Q: What does HSE06 give for interstitial O near the interface of Al2SiO5 on GaN(0001) (5.4 Å into the GaN from interface 2, the N face, (000-1), of GaN against Al2SiO5, bonded to 4 Ga at charge +2, bonded to 3 Ga at charge -2) (remark: one site in one model; one charge is only metastable; this method missed its lab check; includes rebonding)?
A: The vertical charge transition level above the GaN VBM (charge -1 → 0) is 0.69 eV, the Franck-Condon relaxation energy in charge state 0 after the vertical transition from -1 is 2.90 eV and the ΔQ between the relaxed geometries of charge states 0 and -1 is 5.6 amu^½ Å.